Ta2VRu5 (Pbam) was studied in r2SCAN, where its volume equals 14.6 A^3/atom.

Rb6CuF12 (R-3) was studied in r2SCAN, where its electron effective mass m* equals 17.00 m_e.

PtTi2Se6 (#12) was studied in r2SCAN+rVV10, where its optical absorption per unit volume of a small spherical particle in water between 400 and 700 nm equals 10 μm²/μm³ and its optical absorption per unit volume of a small spherical particle in water between 700 and 1350 nm equals 4.2 μm²/μm³.

Ni2In-type calcium fluoride (#194) was studied in r2SCAN, where its energy spacing of the two uppermost valence bands equals 0.50 eV.

C4H4Br2CuN8O6 (#14) was studied in r2SCAN+rVV10, where its average Cu Bader charge equals 1.24 e, its average C Bader charge equals 1.09 e, its average O Bader charge equals -0.95 e, its average N Bader charge equals -0.62 e, its average H Bader charge equals 0.23 e and its average Br Bader charge equals 2.11 e.

Hf2SbSe6 (C2/m) was studied in r2SCAN+rVV10, where its ε″ (interband, 3 eV) equals 8.5 and its ε″ (interband, 5 eV) equals 8.7.

C12H16N6O2 (#15) was studied in r2SCAN+rVV10, where its average C Bader charge equals 0.65 e, its average H Bader charge equals 0.15 e, its average O Bader charge equals -1.16 e and its average N Bader charge equals -1.32 e.

Within r2SCAN shifted to the HSE06 gap, KWO2F3 (#74) is found to have a refractive index in the long-wavelength limit of 1.64, a high-frequency dielectric constant ε_∞ of 2.68, a 589 nm refractive index of 1.66, a long-wavelength Δn of 0.215, an optical birefringence at 589 nm of 0.234 and a V-number of 44.

Within r2SCAN+rVV10 shifted to the HSE06 gap, GdBr2F (#194) is found to have a photon energy hν at the 1 per micron onset of direct absorption of 4.76 eV, a calculated offset of the absorption onset above the band gap of 0.07 eV, a photon energy hν at the 10 per micron onset of direct absorption of 5.17 eV, a direct contribution to the absorption coefficient at 589 nm of 0.00 per μm and an ideal solar cell efficiency for a 0.5 μm thick absorber with direct absorption only of 0.0 %.

Within r2SCAN+U, Rb4SrNp3O12 (#229) is found to have a mean atoms-in-molecules (AIM) basin volume for Rb of 23.0 Å^3, a mean atoms-in-molecules (AIM) basin volume for Sr of 16.4 Å^3, a mean atoms-in-molecules (AIM) basin volume for Np of 14.1 Å^3 and a mean atoms-in-molecules (AIM) basin volume for O of 15.0 Å^3.

Within HSE06, Er6NiI10 (#2) (remark: 4f levels left out) is found to have a calculated direct gap E_g^dir of 1.13 eV, a calculated E_g (with SOC) of 0.98 eV and a calculated minimum vertical band gap in the presence of SOC of 1.10 eV.

Within r2SCAN, CaMg4Ag2 (#136) is found to have an ε″ (interband, 0.5 eV) of 79, an ε″ (interband, 0.75 eV) of 47, an ε″ (interband, 1 eV) of 41, an ε″ (interband, 1.25 eV) of 27, an ε″ (interband, 1.5 eV) of 22 and an ε″ (interband, 2 eV) of 13.

Within r2SCAN, K3Cr(O2)4 (potassium perchromate) (#121) is found to have an E_hull of 220 meV/atom, a cohesive energy E_c of 3.67 eV/atom and a volumetric mass density of 2.92 g cm⁻³. In experiments on it, the density is 2.89 g/cm³ (tetragonal).

Zr6FeGa2 (#189) was studied in r2SCAN, where its formation enthalpy equals -0.35 eV/atom.

La2CuS4 (P21/c) was studied in r2SCAN shifted to the HSE06 gap, where its calculated offset of the absorption onset above the band gap equals 0.19 eV, its photon energy hν at the 10 per micron onset of direct absorption equals 3.27 eV, its direct contribution to the absorption coefficient at 589 nm equals 0.00 per μm and its ideal solar cell efficiency for a 0.5 μm thick absorber with direct absorption only equals 9.8 %.

La6P5F (#12) was studied in r2SCAN+rVV10, where its ε″ (interband, 3 eV) equals 5.9 and its ε″ (interband, 5 eV) equals 6.3.

Ho2MgGe2 (#127) was studied in r2SCAN, where its ε″ (interband, 0.5 eV) equals 16, its ε″ (interband, 0.75 eV) equals 20, its ε″ (interband, 1 eV) equals 17, its ε″ (interband, 1.25 eV) equals 14, its ε″ (interband, 1.5 eV) equals 15 and its ε″ (interband, 2 eV) equals 19.

VRuRh6 (P4/mmm) was studied in r2SCAN, where its fractional change in magnetic moment per fractional change in volume equals 3.67 and its bulk modulus equals 271 GPa.

Within r2SCAN, MnNi3 (#65) is found to have an ε″ (interband, 0.5 eV) of 30, an ε″ (interband, 0.75 eV) of 29, an ε″ (interband, 1 eV) of 30, an ε″ (interband, 1.25 eV) of 25, an ε″ (interband, 1.5 eV) of 23 and an ε″ (interband, 2 eV) of 18.

ScRu2IrC (#123) was studied in r2SCAN, where its ε″ (interband, 0.5 eV) equals 18, its ε″ (interband, 0.75 eV) equals 19, its ε″ (interband, 1 eV) equals 16, its ε″ (interband, 1.25 eV) equals 11, its ε″ (interband, 1.5 eV) equals 12 and its ε″ (interband, 2 eV) equals 18.

Within r2SCAN+rVV10, Rb3MgBr5 (#140) is found to have a minimum magnesium–bromine bond distance d_min of 2.47 Å and a minimum rubidium–bromine bond distance d_min of 3.35 Å.

TiNb2Te4 (#12) was studied in r2SCAN, where its electron occupation of the 5p subshell per tellurium atom equals 4.3 and its normalized first moment of the occupied Te 5p projected density of states about E_F equals -3.49 eV.

Within r2SCAN+rVV10, Rb3Nd2BiSe6 (C2/m) is found to have an energy spacing of the two uppermost valence bands of 0.03 eV.

Within r2SCAN, Ba2Sr2Ga3 (#12) is found to have a free-carrier plasma energy without interband screening of 2.88 eV, a minimum Drude plasma frequency over polarization directions of 1.65 eV, a lowest plasmon energy of 9.57 eV, a plasmonic quality factor −ε_1/ε_2 at 633 nm of 0.41, a solar absorptance of an opaque sample of 42 % and a fraction of daylight transmitted by a 10-nm-thick film of 37 %.